First-principles data

With GGA-PBEsol, we obtain for a Sc_Ta center in 6H-Ta2Ba4O9 (No. 176) (1-in-4 replacement) a substitution energy of 4.6 eV.

With r²SCAN, we obtain for an Y_Ca center in Cu3Ca2O5 (No. 65) (1-in-8 replacement) a substitution energy of -2.1 eV.

With r2SCAN+D3(BJ)-ATM+SOC, we obtain for an In_Si center in SiTe2 (silicon ditelluride) (No. 15) (1-in-12 replacement) a substitution energy of -0.1 eV.

Calculations on a Ni_Rh center in Rh3Ca2P (No. 166) (1-in-12 replacement) with r2SCAN+rVV10 yield a substitution energy of 0.6 eV.

Calculations on a N_C center (next to 4 Ta and 2 W) in WTa5C6 (No. 12) (1-in-18 replacement) with r²SCAN (remark: doubtful) yield a substitution energy of -0.9 eV.

With PET-OMat-S (machine-learned potential), we obtain for Sb substituting for Te (site 3 of 3) in Pt5Se7Te3 (P1) (1 in 6) (remark: doubtful: it includes the strain energy of another functional's geometry) a substitution energy of 0.1 eV.

With DFT-LDA, we obtain for a Fe_Cu center in L12 Cu3Pt (1-in-24 replacement) (remark: doubtful: it includes the strain energy of another functional's geometry) a substitution energy of 0.4 eV.

With MS-PBEl, we obtain for a Sb_Ge center (site 7 of 7) in SnSi6Ge7 (No. 8) (1-in-21 replacement) (remark: doubtful: it includes the strain energy of another functional's geometry) a substitution energy of 1.2 eV.

Calculations on Si substituting for Al (5-fold site) in Y3Ag3Al8 (C2/m) (1 in 16) with PET-OMat-S (machine-learned potential) yield a substitution energy of 0.0 eV.

Calculations on F substituting for O (site 1 of 2) in Na5PuO6 (C2/m) (1 in 18) with SevenNet-0 (machine-learned potential) yield a substitution energy of -1.9 eV.

Calculations on an I_Te center in BiPd2Te3 (No. 164) (1-in-18 replacement) with GGA-PBEsol yield a substitution energy of 0.2 eV.

Calculations on a Cu_Ti center in L12 Pt3Ti (No. 221) (1-in-8 replacement) with optB88-vdW (remark: doubtful: it includes the strain energy of another functional's geometry) yield a substitution energy of 2.0 eV.

With MACE-MPA-0 (machine-learned potential), we obtain for an Au_Ru center (14-fold site) in Ru3Nb2Ca (No. 123) (1-in-12 replacement) a substitution energy of 1.0 eV.

With r²SCAN, we obtain for a Fe_Ti center in corundum-type titanium(III) oxide (No. 167) (1-in-16 replacement) a substitution energy of 3.2 eV.

With HSE, we obtain for an Au_Cu center (next to 10 Co and 2 Cu) in Cu2Co3 (No. 8) (1-in-12 replacement) (remark: doubtful: it includes the strain energy of another functional's geometry) a substitution energy of -0.5 eV.

Calculations on Mo substituting for Sc (site 2 of 2) in Sc6PTe3Se2 (C2/m) (1 in 18) with r2SCAN+SOC (remark: doubtful: it includes the strain energy of another functional's geometry) yield a substitution energy of 3.7 eV.